reaction SiH3CH3* → CH3* + SiH3* on Ni/Si-terminated NiSi(111) precovered with 1.9 (EtCp) per nm², 1.54 nm² of surface per periodic cell by RPBE//rev-vdW-DF2 (remark: the clean surface was searched harder than the layer; only an estimate, as no saddle converged; it binds differently on the clean surface; the clean surface's cell may differ in width) => ΔE_TS relative to the clean surface (gas-phase reference for both) -0.16 eV
the reaction Ir(CH2CHCH2)(CO)3* + O* → Ir(CO)3* + CH2CH(CH2)O* on Ir(211) precovered with 7.7 O per nm², 1.82 nm² cell by rev-vdW-DF2 (remark: this method missed its lab check on clean surfaces' barriers; the clean surface was searched harder than the layer; an earlier saddle may be higher; the clean surface's cell may differ in width; the clean surface's value is doubtful) => ΔE_TS relative to the clean surface (gas-phase reference for both) 2.77 eV
loss of one Br atom from adsorbed MoO2Br2 to the Mo(110) surface, leaving MoO2Br* and Br*, at a CO precoverage of 10.7 per nm², 1.12 nm² of surface per periodic cell by rev-vdW-DF2 (remark: this method missed its lab check on clean surfaces' barriers; the saddle has no imaginary mode on a rigid slab) => ΔE_TS relative to the clean surface (gas-phase reference for both) 4.30 eV
reaction CH3OH* → CH3* + OH* on Rh(111) precovered with 1.9 (MeCp) per nm², 1.57 nm² of surface per periodic cell by rev-vdW-DF2 (remark: this method missed its lab check on clean surfaces' barriers; it binds differently on the clean surface; the clean surface's cell may differ in width) => ΔE_TS relative to the clean surface (gas-phase reference for both) 0.27 eV
reaction Ni(acac)2* → Ni(acac)* + acac* on Al/Ni-terminated NiAl(110) precovered with 7.3 CH3 per nm², 1.64 nm² cell, acac: acetylacetonate by rev-vdW-DF2 (remark: this method missed its lab check on clean surfaces' barriers; the layer rearranges into a higher form than its reference, and a lower one may exist; getting through the layer probably has a higher barrier; DFT didn't follow the whole path; it binds differently on the clean surface; the clean surface's value is doubtful) => ΔE_TS relative to the clean surface (gas-phase reference for both) 1.00 eV
dissociation of Ru(C6H6)(chd)* into Ru(cyclo[CCHCHCHCHCH])(chd)* and H* on Ru(10-15) predosed with 5.9 CO per nm², 1.69 nm² cell, chd: 1,3-cyclohexadiene by optB88-vdW//rev-vdW-DF2 (remark: the same calculation in rev-vdW-DF2 missed its lab check on clean surfaces' barriers) => ΔE_TS relative to the clean surface (gas-phase reference for both) 0.31 eV
reaction SiHCl3* → SiCl3* + H* on Si-terminated MnP-type RhSi(011) (axes b < a < c) precovered with 3.8 PF3 per nm², 1.58 nm² of surface per periodic cell by r2SCAN+rVV10//rev-vdW-DF2 (remark: the same calculation in rev-vdW-DF2 missed its lab check on clean surfaces' barriers; it binds differently on the clean surface) => ΔE_TS relative to the clean surface (gas-phase reference for both) 0.26 eV
transfer of one chlorine atom from Al(CH3)2Cl* to the surface, leaving Al(CH3)2*, on CoAl(110) (Al/Co-terminated, 6.6 preadsorbed CH3/nm²), 0.91 nm² of surface per periodic cell by optB88-vdW//rev-vdW-DF2 (remark: the same calculation in rev-vdW-DF2 missed its lab check on clean surfaces' barriers; the barrier may be too high, as the path starts above the reactants' lowest state; the saddle has no imaginary mode on a rigid slab; the layer rearranges into a higher form than its reference, and a lower one may exist; the clean surface's value is doubtful) => ΔE_TS relative to the clean surface (gas-phase reference for both) 1.75 eV
SiH3Cl* dissociating into SiH2Cl* and H* on Ru/Si-terminated RuSi (CsCl type) (110) precovered with 2.1 trimethylenemethane per square nanometre, 0.97 nm² cell, tmm: trimethylenemethane by rev-vdW-DF2 (remark: this method missed its lab check on clean surfaces' barriers; the clean surface's value is doubtful) => ΔE_TS relative to the clean surface (gas-phase reference for both) -0.10 eV
surface reaction Si2Cl6(a) → SiCl2SiCl3(a) + Cl(a) on the Si termination of NiSi2(111) in the presence of 15.6 preadsorbed Si atoms per nm², 1.15 nm² of surface per periodic cell by optB88-vdW//rev-vdW-DF2 (remark: the same calculation in rev-vdW-DF2 missed its lab check on clean surfaces' barriers; it binds differently on the clean surface) => ΔE_TS relative to the clean surface (gas-phase reference for both) 0.01 eV
reaction Sc(Me-amd)3* → Sc(CH3NC(CH3)NCH2)(Me-amd)2* + H* on Al/Sc-terminated Al3Sc(111) precovered with 2.0 Me-amd per nm², 2.03 nm² cell, Me-amd: N,N'-dimethylacetamidinate by rev-vdW-DF2 (remark: this method missed its lab check on clean surfaces' barriers; the layer rearranges into a higher form than its reference, and a lower one may exist; it binds differently on the clean surface) => ΔE_TS relative to the clean surface (gas-phase reference for both) 1.91 eV
the reaction AlI3* → AlI2* + I* on Al-terminated γ-TiAl(110) precovered with 8.8 Cl per nm², 1.37 nm² cell by optB88-vdW//rev-vdW-DF2 (remark: the same calculation in rev-vdW-DF2 missed its lab check on clean surfaces' barriers; the layer has a lower arrangement that the search missed; the surface itself rearranges; the layer rearranges into a higher form than its reference, and a lower one may exist; the search may have missed a lower arrangement of the layer; may include a further rebuilding of the surface; the layer is metastable; the clean surface's value is doubtful; it binds differently on the clean surface) => ΔE_TS relative to the clean surface (gas-phase reference for both) 1.39 eV